ScAlN2 [P4/mmm] / PET-OMAD-S (machine-learned potential) / volume 10 Å³ per atom
ordered Ge₀.₂Si₀.₈C [I4̄], uniaxially strained by -3% along [110], zero transverse strain / DFT (PBEsol) / hole mass (harmonic mean over directions) 0.487 m_e / uniaxial stress, positive in tension -14.27 GPa